r²SCAN+rVV10 run on HgCd2 (11-21) (space group P63/mmc, #194) finished: work function Φ = 4.12 eV
r²SCAN run on Ag3NSeO3 (11-20) (space group R3c, #161) finished: surface energy per unit area = 0.48 J m⁻²
HSE run on Sc3IrO6 (space group R-3, #148) finished: calculated E_gap = 3.88 eV
r²SCAN, quasi-harmonic to first order run on B11 TiCu finished: αV/3 at 300 K (r2SCAN) = 10.1 ppm/°C, r²SCAN mean coefficient of linear thermal expansion (CLTE) between 300 and 1000 K = 10.8 ppm/°C, average Grüneisen parameter at 300 K (r2SCAN) = 1.56, r2SCAN thermal pressure coefficient at 300 K = 4.30 MPa/K
r²SCAN run on K7GaAs2 (space group Immm, #71), wavelength: 555, thickness: 200 finished: smallest principal plasma frequency ħω_p = 0.98 eV, second-highest principal plasma energy divided by the highest = 0.41, width of the transparency window above the lowest plasmon = 0.00 eV, spectral reflectance at 555 nm = 9 %, Q_LSP (−ε′/ε″) at 555 nm = 0.00, L* = 38
r²SCAN+rVV10 run on BiCoTe (space group P213) finished: D_calc = 10.26 g/cc, E_compound − E_competing phases = 116 meV/atom, cohesive energy = 3.38 eV per atom
r²SCAN run on Zr4Nb4Ni (space group Cmcm, #63) finished: incompressibility = 127 GPa
r²SCAN run on LuIrSi3 (space group I4mm) finished: D_calc = 9.03 g/cc, E_compound − E_competing phases = 45 meV/atom, cohesive energy = 5.83 eV per atom, electronic DOS g(EF) = 0.23 per eV per atom